Computed values

With a collision-limit estimate on CCSD(T)//PBE0-D3(BJ), we obtain for the gas-phase reaction Ag(hfac) → Ag + hfac (hfac: hexafluoroacetylacetonato) (remark: not checked against measurements) a log₁₀ of the upper-bound high-pressure-limit rate coefficient in s⁻¹ at 200 °C of -13.9, a log₁₀ of the upper-bound high-pressure-limit rate coefficient in s⁻¹ at 300 °C of -8.4 and a log₁₀ of the upper-bound high-pressure-limit rate coefficient in s⁻¹ at 400 °C of -4.6. Calculations on the gas-phase reaction Si(NMe2)3(OSiMe3) → Si(NMe2)3 + OSiMe3 with a collision-limit estimate on r²SCAN-D4//PBE0-D3(BJ) (remark: not checked against measurements) yield a log₁₀ of the upper-bound high-pressure-limit rate coefficient in s⁻¹ at 200 °C of -39.7, a log₁₀ of the upper-bound high-pressure-limit rate coefficient in s⁻¹ at 300 °C of -29.1 and a log₁₀ of the upper-bound high-pressure-limit rate coefficient in s⁻¹ at 400 °C of -21.7. Calculations on the gas-phase reaction Ir(hfac)(CO)2 → Ir(hfac)(CO) + CO (hfac: hexafluoroacetylacetonato) with a collision-limit estimate on ωB97M-V//PBE0-D3(BJ) (remark: not checked against measurements) yield a log₁₀ of the upper-bound high-pressure-limit rate coefficient in s⁻¹ at 200 °C of -11.9, a log₁₀ of the upper-bound high-pressure-limit rate coefficient in s⁻¹ at 300 °C of -6.6 and a log₁₀ of the upper-bound high-pressure-limit rate coefficient in s⁻¹ at 400 °C of -2.9. With a collision-limit estimate on PBE0-D3(BJ), we obtain for the gas-phase reaction Hf(NMe2)3(OtBu) → Hf(NMe2)2(OtBu) + NMe2 (remark: not checked against measurements) a log₁₀ of the upper-bound high-pressure-limit rate coefficient in s⁻¹ at 200 °C of -21.1, a log₁₀ of the upper-bound high-pressure-limit rate coefficient in s⁻¹ at 300 °C of -14.0 and a log₁₀ of the upper-bound high-pressure-limit rate coefficient in s⁻¹ at 400 °C of -9.0. With a collision-limit estimate on ωB97M-V//PBE0-D3(BJ), we obtain for the gas-phase reaction SbCl3(OH2) → SbCl3 + H2O (remark: not checked against measurements; a ligand is only loosely held) a log₁₀ of the upper-bound high-pressure-limit rate coefficient in s⁻¹ at 200 °C of 12.9. With a collision-limit estimate on ωB97M(2)//PBE0-D3(BJ), we obtain for the gas-phase reaction SiF(NMe2)3 → Si(NMe2)3 + F (remark: not checked against measurements) a log₁₀ of the upper-bound high-pressure-limit rate coefficient in s⁻¹ at 200 °C of -57.0, a log₁₀ of the upper-bound high-pressure-limit rate coefficient in s⁻¹ at 300 °C of -43.9 and a log₁₀ of the upper-bound high-pressure-limit rate coefficient in s⁻¹ at 400 °C of -34.7. Calculations on the gas-phase reaction GaMe3(thf) → GaMe3 + THF (thf: tetrahydrofuran) with a collision-limit estimate on PBE0-D3(BJ) (remark: not checked against measurements) yield a log₁₀ of the upper-bound high-pressure-limit rate coefficient in s⁻¹ at 200 °C of 12.3. Calculations on the gas-phase reaction BI2 → BI + I with a collision-limit estimate on r²SCAN-D4//PBE0-D3(BJ) (remark: not checked against measurements) yield a log₁₀ of the upper-bound high-pressure-limit rate coefficient in s⁻¹ at 200 °C of -11.6, a log₁₀ of the upper-bound high-pressure-limit rate coefficient in s⁻¹ at 300 °C of -7.0 and a log₁₀ of the upper-bound high-pressure-limit rate coefficient in s⁻¹ at 400 °C of -3.7. Calculations on the gas-phase reaction GeMe3(iPr) → GeMe3 + iPr with a collision-limit estimate on PBE0-D3(BJ) (remark: not checked against measurements) yield a log₁₀ of the upper-bound high-pressure-limit rate coefficient in s⁻¹ at 200 °C of -12.4, a log₁₀ of the upper-bound high-pressure-limit rate coefficient in s⁻¹ at 300 °C of -6.8 and a log₁₀ of the upper-bound high-pressure-limit rate coefficient in s⁻¹ at 400 °C of -2.9. With a collision-limit estimate on r²SCAN-D4//PBE0-D3(BJ), we obtain for the gas-phase reaction Nb(nPr)F4 → NbF4 + nPr (remark: not checked against measurements) a log₁₀ of the upper-bound high-pressure-limit rate coefficient in s⁻¹ at 200 °C of -4.0, a log₁₀ of the upper-bound high-pressure-limit rate coefficient in s⁻¹ at 300 °C of 0.2 and a log₁₀ of the upper-bound high-pressure-limit rate coefficient in s⁻¹ at 400 °C of 3.1. With a collision-limit estimate on PBE0-D3(BJ), we obtain for the gas-phase reaction [Ti(OH)4]2 → 2 Ti(OH)4 (remark: not checked against measurements) a log₁₀ of the upper-bound high-pressure-limit rate coefficient in s⁻¹ at 200 °C of 11.0 and a log₁₀ of the upper-bound high-pressure-limit rate coefficient in s⁻¹ at 300 °C of 12.5. With a collision-limit estimate on CCSD(T)//PBE0-D3(BJ), we obtain for the gas-phase reaction GaEt3(NH3) → GaEt3 + NH3 (remark: not checked against measurements) a log₁₀ of the upper-bound high-pressure-limit rate coefficient in s⁻¹ at 200 °C of 9.5, a log₁₀ of the upper-bound high-pressure-limit rate coefficient in s⁻¹ at 300 °C of 10.8 and a log₁₀ of the upper-bound high-pressure-limit rate coefficient in s⁻¹ at 400 °C of 11.6. Calculations on the gas-phase reaction Ru(C2H4)(CO)4 → Ru(C2H4)(CO)3 + CO with a collision-limit estimate on r²SCAN-D4//PBE0-D3(BJ) (remark: not checked against measurements) yield a log₁₀ of the upper-bound high-pressure-limit rate coefficient in s⁻¹ at 200 °C of 1.7, a log₁₀ of the upper-bound high-pressure-limit rate coefficient in s⁻¹ at 300 °C of 4.6 and a log₁₀ of the upper-bound high-pressure-limit rate coefficient in s⁻¹ at 400 °C of 6.7. With a collision-limit estimate on CCSD(T)//PBE0-D3(BJ), we obtain for the gas-phase reaction SiCpCl3 → SiCl3 + Cp (remark: not checked against measurements) a log₁₀ of the upper-bound high-pressure-limit rate coefficient in s⁻¹ at 200 °C of -15.4, a log₁₀ of the upper-bound high-pressure-limit rate coefficient in s⁻¹ at 300 °C of -9.2 and a log₁₀ of the upper-bound high-pressure-limit rate coefficient in s⁻¹ at 400 °C of -4.9. Calculations on the gas-phase reaction SiMe3(NEtMe) → SiMe3 + NEtMe with a collision-limit estimate on ωB97M-V//PBE0-D3(BJ) (remark: not checked against measurements) yield a log₁₀ of the upper-bound high-pressure-limit rate coefficient in s⁻¹ at 200 °C of -24.4, a log₁₀ of the upper-bound high-pressure-limit rate coefficient in s⁻¹ at 300 °C of -16.7 and a log₁₀ of the upper-bound high-pressure-limit rate coefficient in s⁻¹ at 400 °C of -11.3. With a collision-limit estimate on ωB97M(2)//PBE0-D3(BJ), we obtain for the gas-phase reaction HfCl4(OMe2) → HfCl4 + Me2O (remark: not checked against measurements) a log₁₀ of the upper-bound high-pressure-limit rate coefficient in s⁻¹ at 200 °C of 9.2, a log₁₀ of the upper-bound high-pressure-limit rate coefficient in s⁻¹ at 300 °C of 10.7 and a log₁₀ of the upper-bound high-pressure-limit rate coefficient in s⁻¹ at 400 °C of 11.7. With a collision-limit estimate on PBE0-D3(BJ), we obtain for the gas-phase reaction PtCl3 → PtCl2 + Cl (remark: not checked against measurements; spin-orbit coupling is treated only roughly) a log₁₀ of the upper-bound high-pressure-limit rate coefficient in s⁻¹ at 200 °C of -5.9, a log₁₀ of the upper-bound high-pressure-limit rate coefficient in s⁻¹ at 300 °C of -2.2 and a log₁₀ of the upper-bound high-pressure-limit rate coefficient in s⁻¹ at 400 °C of 0.4. With a collision-limit estimate on CCSD(T)//PBE0-D3(BJ), we obtain for the gas-phase reaction Ti(tBu)(OMe)3 → Ti(OMe)3 + tBu (remark: not checked against measurements) a log₁₀ of the upper-bound high-pressure-limit rate coefficient in s⁻¹ at 200 °C of -2.4, a log₁₀ of the upper-bound high-pressure-limit rate coefficient in s⁻¹ at 300 °C of 1.9 and a log₁₀ of the upper-bound high-pressure-limit rate coefficient in s⁻¹ at 400 °C of 4.8. Calculations on the gas-phase reaction [AlCl2(SMe)]2 → 2 AlCl2(SMe) with a collision-limit estimate on PBE0-D3(BJ) (remark: not checked against measurements) yield a log₁₀ of the upper-bound high-pressure-limit rate coefficient in s⁻¹ at 200 °C of -4.0, a log₁₀ of the upper-bound high-pressure-limit rate coefficient in s⁻¹ at 300 °C of 0.1 and a log₁₀ of the upper-bound high-pressure-limit rate coefficient in s⁻¹ at 400 °C of 3.0. With a collision-limit estimate on CCSD(T)//PBE0-D3(BJ), we obtain for the gas-phase reaction WCl5(SMe2) → WCl5 + Me2S (remark: not checked against measurements; spin-orbit coupling is treated only roughly) a log₁₀ of the upper-bound high-pressure-limit rate coefficient in s⁻¹ at 200 °C of 8.1, a log₁₀ of the upper-bound high-pressure-limit rate coefficient in s⁻¹ at 300 °C of 9.8 and a log₁₀ of the upper-bound high-pressure-limit rate coefficient in s⁻¹ at 400 °C of 11.0. Calculations on the gas-phase reaction Ca(Me-amd)2 → Ca(Me-amd) + Me-amd (Me-amd: N,N'-dimethylacetamidinato) with a collision-limit estimate on CCSD(T)//PBE0-D3(BJ) (remark: not checked against measurements; the program warned about an electronic state) yield a log₁₀ of the upper-bound high-pressure-limit rate coefficient in s⁻¹ at 200 °C of -29.1, a log₁₀ of the upper-bound high-pressure-limit rate coefficient in s⁻¹ at 300 °C of -20.5 and a log₁₀ of the upper-bound high-pressure-limit rate coefficient in s⁻¹ at 400 °C of -14.4. With a collision-limit estimate on CCSD(T)//PBE0-D3(BJ), we obtain for the gas-phase reaction Hf(iBu)Cl3 → HfCl3 + iBu (remark: not checked against measurements) a log₁₀ of the upper-bound high-pressure-limit rate coefficient in s⁻¹ at 200 °C of -14.4, a log₁₀ of the upper-bound high-pressure-limit rate coefficient in s⁻¹ at 300 °C of -8.4 and a log₁₀ of the upper-bound high-pressure-limit rate coefficient in s⁻¹ at 400 °C of -4.2. With a collision-limit estimate on PBE0-D3(BJ), we obtain for the gas-phase reaction Li(acac) → Li + acac (acac: acetylacetonato) (remark: not checked against measurements) a log₁₀ of the upper-bound high-pressure-limit rate coefficient in s⁻¹ at 200 °C of -34.0, a log₁₀ of the upper-bound high-pressure-limit rate coefficient in s⁻¹ at 300 °C of -25.0 and a log₁₀ of the upper-bound high-pressure-limit rate coefficient in s⁻¹ at 400 °C of -18.7. With a collision-limit estimate on ωB97M(2)//PBE0-D3(BJ), we obtain for the gas-phase reaction Al(NH2)2(NMe2) → Al(NH2)2 + NMe2 (remark: not checked against measurements) a log₁₀ of the upper-bound high-pressure-limit rate coefficient in s⁻¹ at 200 °C of -23.6, a log₁₀ of the upper-bound high-pressure-limit rate coefficient in s⁻¹ at 300 °C of -16.2 and a log₁₀ of the upper-bound high-pressure-limit rate coefficient in s⁻¹ at 400 °C of -10.9. Calculations on the gas-phase reaction BH3(OH2) → BH3 + H2O with a collision-limit estimate on CCSD(T)//PBE0-D3(BJ) (remark: not checked against measurements) yield a log₁₀ of the upper-bound high-pressure-limit rate coefficient in s⁻¹ at 200 °C of 11.5, a log₁₀ of the upper-bound high-pressure-limit rate coefficient in s⁻¹ at 300 °C of 12.4 and a log₁₀ of the upper-bound high-pressure-limit rate coefficient in s⁻¹ at 400 °C of 12.9. Calculations on the gas-phase reaction PH2(NEtMe) → PH2 + NEtMe with a collision-limit estimate on ωB97M(2)//PBE0-D3(BJ) (remark: not checked against measurements) yield a log₁₀ of the upper-bound high-pressure-limit rate coefficient in s⁻¹ at 200 °C of -12.0, a log₁₀ of the upper-bound high-pressure-limit rate coefficient in s⁻¹ at 300 °C of -6.6 and a log₁₀ of the upper-bound high-pressure-limit rate coefficient in s⁻¹ at 400 °C of -2.9. Calculations on the gas-phase reaction MgClBr → MgCl + Br with a collision-limit estimate on ωB97M(2)//PBE0-D3(BJ) (remark: not checked against measurements) yield a log₁₀ of the upper-bound high-pressure-limit rate coefficient in s⁻¹ at 200 °C of -26.7, a log₁₀ of the upper-bound high-pressure-limit rate coefficient in s⁻¹ at 300 °C of -19.2 and a log₁₀ of the upper-bound high-pressure-limit rate coefficient in s⁻¹ at 400 °C of -14.0. Calculations on the gas-phase reaction MgCp(vinyl) → MgCp + vinyl with a collision-limit estimate on CCSD(T)//PBE0-D3(BJ) (remark: not checked against measurements) yield a log₁₀ of the upper-bound high-pressure-limit rate coefficient in s⁻¹ at 200 °C of -15.8, a log₁₀ of the upper-bound high-pressure-limit rate coefficient in s⁻¹ at 300 °C of -10.0 and a log₁₀ of the upper-bound high-pressure-limit rate coefficient in s⁻¹ at 400 °C of -5.8. With a collision-limit estimate on ωB97M(2)//PBE0-D3(BJ), we obtain for the gas-phase reaction Si(OMe)3(OAc) → Si(OMe)3 + OAc (remark: not checked against measurements) a log₁₀ of the upper-bound high-pressure-limit rate coefficient in s⁻¹ at 200 °C of -38.5, a log₁₀ of the upper-bound high-pressure-limit rate coefficient in s⁻¹ at 300 °C of -28.3 and a log₁₀ of the upper-bound high-pressure-limit rate coefficient in s⁻¹ at 400 °C of -21.2. With a collision-limit estimate on ωB97M(2)//PBE0-D3(BJ), we obtain for the gas-phase reaction Si(nPr)(NMe2)3 → Si(NMe2)3 + nPr (remark: not checked against measurements) a log₁₀ of the upper-bound high-pressure-limit rate coefficient in s⁻¹ at 200 °C of -20.6, a log₁₀ of the upper-bound high-pressure-limit rate coefficient in s⁻¹ at 300 °C of -13.3 and a log₁₀ of the upper-bound high-pressure-limit rate coefficient in s⁻¹ at 400 °C of -8.2. With a collision-limit estimate on PBE0-D3(BJ), we obtain for the gas-phase reaction Te(NHtBu)2 → Te(NHtBu) + NHtBu (remark: not checked against measurements) a log₁₀ of the upper-bound high-pressure-limit rate coefficient in s⁻¹ at 200 °C of -0.9, a log₁₀ of the upper-bound high-pressure-limit rate coefficient in s⁻¹ at 300 °C of 2.9 and a log₁₀ of the upper-bound high-pressure-limit rate coefficient in s⁻¹ at 400 °C of 5.6. With a collision-limit estimate on r²SCAN-D4//PBE0-D3(BJ), we obtain for the gas-phase reaction WCl4(NH2)2 → WCl4(NH2) + NH2 (remark: not checked against measurements) a log₁₀ of the upper-bound high-pressure-limit rate coefficient in s⁻¹ at 200 °C of -4.3, a log₁₀ of the upper-bound high-pressure-limit rate coefficient in s⁻¹ at 300 °C of -0.2 and a log₁₀ of the upper-bound high-pressure-limit rate coefficient in s⁻¹ at 400 °C of 2.7.